With r²SCAN, we obtain for BeCd2Zn5S8 (R3m) an effective mass of electrons of 0.22 m₀.
With r²SCAN, we obtain for Be2Zn2S3Se (Pm) an effective mass of electrons of 0.54 m₀.
Calculations on NaAgGa2Te4 (I-4) with SOGGA yield an effective mass of electrons of 0.10 m₀.
With BEEF-vdW, we obtain for Zr2SSe3 (P-3m1) an effective mass of electrons of 0.52 m₀.
With GGA-PBEsol, we obtain for HgSc4As4Se (R3m) (remark: doubtful) an effective mass of electrons of 2.33 m₀.
With r²SCAN, we obtain for SrCaMgPSb (Cmc2_1) an effective mass of electrons of 0.34 m₀.
With LDA, we obtain for LiYSSe (R3m) an effective mass of electrons of 0.40 m₀.
Calculations on Ba2SnS4 (Ama2) with GGA-PBEsol yield an effective mass of electrons of 0.47 m₀.
With mBJ, we obtain for BSeF (Amm2) (remark: doubtful) an effective mass of electrons of 0.81 m₀.
With HSE, we obtain for MgSiAs2 (Cm) an effective mass of electrons of 0.28 m₀.
With HSE, we obtain for RbLiZrF6 (P312) (remark: doubtful) an effective mass of electrons of 2.21 m₀.
Calculations on ThTlInF6 (P-6) with GGA-PBEsol yield an effective mass of electrons of 0.56 m₀.
Calculations on Sr3AsBr3 (Pm-3m) with SG4 yield an effective mass of electrons of 0.38 m₀.
With r²SCAN+D3(BJ)-ATM, we obtain for SrLaKSSe2 (Cmcm) an effective mass of electrons of 0.76 m₀.
With r²SCAN, we obtain for half-Heusler HfCoBi an effective mass of electrons of 1.38 m₀.
Calculations on RbBe4As3 (P4/mmm) with GGA-PBEsol yield an effective mass of electrons of 0.37 m₀.